Calculated properties

* rhombohedral antimony trisulfide [R-3m]: PBE+D3(BJ) lattice constant a 3.878 Å, lattice constant c 27.18 Å, density 4.780 g/cm³, mean distance to the nearest neighbour 2.705 Å, shortest distance from Sb to its first shell of neighbours 2.664 Å, longest distance from Sb to its first shell of neighbours 2.868 Å; vs measured: Sb2S3 (stibnite, Pnma): density = 4.5 g/cm³ (specific gravity)
* rhombohedral Sc2RuBiO6 [R3], -1.5% (0001) biaxial strain: PBE lattice constant a 5.396 Å, lattice constant c 15.06 Å, density 6.507 g/cm³, mean distance to the nearest neighbour 2.071 Å, shortest distance from Sc to its first shell of neighbours 2.039 Å, longest distance from Sc to its first shell of neighbours 2.282 Å
* orthorhombic LiPt4Au2Cd [Pmmm]: LDA lattice constant a 2.774 Å, lattice constant b 5.510 Å, lattice constant c 8.027 Å, density 17.51 g/cm³, mean distance to the nearest neighbour 2.723 Å, shortest distance from Pt to its first shell of neighbours 2.692 Å
* trigonal CdCu2O3 [P3m1], +0.8% (0001) biaxial strain: PBEsol lattice constant a 3.295 Å, lattice constant c 16.16 Å, density 6.284 g/cm³, mean distance to the nearest neighbour 1.988 Å, shortest distance from O to its first shell of neighbours 1.911 Å, longest distance from O to its first shell of neighbours 2.193 Å
* InCrO3 [R3c]: PBE lattice constant a 5.306 Å, lattice constant c 13.86 Å, density 6.335 g/cm³, mean distance to the nearest neighbour 2.019 Å
* hexagonal WMoSe2Te2 [P-6m2], +2.25% axial strain in the [1-100] direction: rVV10 lattice constant a 3.523 Å, lattice constant c 13.68 Å, density 7.937 g/cm³, mean distance to the nearest neighbour 2.671 Å, shortest distance from W to its first shell of neighbours 2.600 Å, longest distance from W to its first shell of neighbours 2.620 Å
* KNiSnO4 [Pnma]: PBE+U lattice constant a 7.578 Å, lattice constant b 6.305 Å, lattice constant c 9.382 Å
* rhombohedral YInAl2O6 [R32], -1% (0001) biaxial strain: PBE lattice constant a 5.215 Å, lattice constant c 12.95 Å, density 5.776 g/cm³, mean distance to the nearest neighbour 1.951 Å, shortest distance from In to its first shell of neighbours 2.111 Å, longest distance from In to its first shell of neighbours 2.111 Å